Simulation summary

Task: estimate the HSE06 hybrid DFT result for a Si dangling bond (backed by three C) with added H near the interface of SiO2 on 4H-SiC(11-20) (0.8 Å into the 4H-SiC from interface 1) (remark: one site in one model; this method missed its lab check).
Answer: isotropic C-13 HFC of the atom with the most spin, q = +1 10.1 MHz